Within hybrid DFT (HSE06), the neutral P vacancy (V_P) (site 1 of 2) in As1 Ga4 N1 P2 (space group Pm) (32-atom cell, from the pure elements) is found to have a defect formation enthalpy ΔHf of 3.0 eV.

Ga2AlAs3 (space group Cc) was studied in hybrid DFT (HSE06), where its cell volume per atom equals 23 Å3/atom.